formula & symmetry & case & functional & remark & result \\
\hline
CoVO4 & Cmmm & +1% biaxial strain in the (100) plane & PET-MAD-S 1.6 (machine-learned potential) & - & energy relative to the unstrained cell 3.556 meV/atom; mean in-plane stress, positive in tension 6.003 GPa \\
InAg₂SeS₂ & Cc, #9 & +3% biaxial strain in the (001) plane, other dimensions held & MACE-MPA-0 (machine-learned potential) & - & energy relative to the unstrained cell 14.45 meV/atom; mean in-plane stress, positive in tension 2.791 GPa \\
Hg₆S₄SeTe & P3m1, #156 & -1% uniaxial strain along [11-20] & PBEsol & - & energy relative to the unstrained cell 0.274 meV/atom; uniaxial stress, positive in tension -0.353 GPa \\
Pb₄CaBa & Pnma, #62 & +3% biaxial strain in the (010) plane & r2SCAN & doubtful & energy relative to the unstrained cell 10.87 meV/atom \\
Pd₂Rh₂SbAs & P4mm, #99 & +2% uniaxial strain along [110] & MACE-MPA-0 (machine-learned potential) & - & energy relative to the unstrained cell 2.466 meV/atom; uniaxial stress, positive in tension 2.244 GPa \\
Al₂CuTi₂ & I4mm, #107 & -1% biaxial strain in the (001) plane & EAM (force field) & doubtful: it relaxed to a cell whose proportions differ from the given one's by over 8% & energy relative to the unstrained cell 0.859 meV/atom; mean in-plane stress, positive in tension -0.907 GPa \\
Hg₃S₂Se & P6₃mc, #186 & +1% biaxial strain in the (0001) plane & HSE06 & - & energy relative to the unstrained cell 1.578 meV/atom; mean in-plane stress, positive in tension 0.948 GPa \\
cubic perovskite TlNiF3 & Pm-3m & -2% biaxial strain in the (110) plane & r2SCAN & - & energy relative to the unstrained cell 5.408 meV/atom; mean in-plane stress, positive in tension -3.283 GPa \\
α′-InAg₃ & - & +1.2% uniaxial strain along [110] & SevenNet-l3i5 (machine-learned potential) & - & energy relative to the unstrained cell 0.182 meV/atom; uniaxial stress, positive in tension 0.251 GPa \\
SnAgFrCl₂F₄ & C2, #5 & +0.8% biaxial strain in the (001) plane & r2SCAN & - & energy relative to the unstrained cell 0.288 meV/atom; mean in-plane stress, positive in tension 0.230 GPa \\
C₆H₈N₁₀O₁₀ & P1̄, #2 & +1.6% biaxial strain in the (010) plane, other dimensions held & r²SCAN+D3(BJ) & - & energy relative to the unstrained cell 1.005 meV/atom; mean in-plane stress, positive in tension 0.967 GPa \\
Ni₂RuCdC & P4/mmm, #123 & +1.5% uniaxial strain along [100] & MACE-MPA-0 (machine-learned potential) & - & energy relative to the unstrained cell 1.360 meV/atom; uniaxial stress, positive in tension 2.355 GPa \\
Co₂MnGe & Fm3̄m, #225 & -1% biaxial strain in the (111) plane & SevenNet-0 (machine-learned potential) & - & energy relative to the unstrained cell 1.489 meV/atom; mean in-plane stress, positive in tension -2.104 GPa \\
Li4OBr2 & I4/mmm & +2% biaxial strain in the (110) plane & r2SCAN & doubtful: the differences between the cells may be largely numerical noise or rounding & energy relative to the unstrained cell 2.310 meV/atom \\
Ga₅NiPdSr & Imm2, #44 & +6.75% shear strain between [100] and [001] & PET-OMat-S (machine-learned potential) & - & energy relative to the unstrained cell 7.885 meV/atom; shear stress 2.027 GPa \\
AuCs₂H₅ & I4mm, #107 & -1% biaxial strain in the (001) plane & SevenNet-l3i5 (machine-learned potential) & - & energy relative to the unstrained cell 0.251 meV/atom; mean in-plane stress, positive in tension -0.181 GPa \\
Ac₂O₃ & P3̄m1, #164 & -2% biaxial strain in the (0001) plane & PET-OMat-S (machine-learned potential) & - & energy relative to the unstrained cell 9.782 meV/atom; mean in-plane stress, positive in tension -4.291 GPa \\
Ni₄RuCo₃Si₄ & P1̄, #2 & +2% biaxial strain in the (100) plane, other dimensions held & MACE-MPA-0 (machine-learned potential) & - & energy relative to the unstrained cell 11.97 meV/atom; mean in-plane stress, positive in tension 8.073 GPa \\
Ge6TeSe3S2 & P1 & -3% biaxial strain in the (001) plane & SevenNet-l3i5 (machine-learned potential) & - & energy relative to the unstrained cell 7.922 meV/atom; mean in-plane stress, positive in tension -1.712 GPa \\
stannite Cu2CdGeSe4 & I-42m & +2% biaxial strain in the (001) plane, other dimensions held & r2SCAN & - & energy relative to the unstrained cell 7.408 meV/atom; mean in-plane stress, positive in tension 2.562 GPa \\
TaScO₄ & P2₁, #4 & +4.5% shear strain between [100] and [010] & CHGNet 0.3.0 (machine-learned potential) & - & energy relative to the unstrained cell 6.562 meV/atom; shear stress 4.072 GPa \\
TiNaSe₄ & P2₁/c, #14 & +1% biaxial strain in the (010) plane & r2SCAN & - & energy relative to the unstrained cell 0.845 meV/atom; mean in-plane stress, positive in tension 0.545 GPa \\
SiO2 & Cc & -0.75% biaxial strain in the (001) plane & PBEsol & - & energy relative to the unstrained cell 0.536 meV/atom; mean in-plane stress, positive in tension -0.400 GPa \\
SrPbCu4O6 & C2/m & -1.5% uniaxial strain along [100] & SevenNet-0 (machine-learned potential) & - & energy relative to the unstrained cell 1.592 meV/atom; uniaxial stress, positive in tension -2.490 GPa \\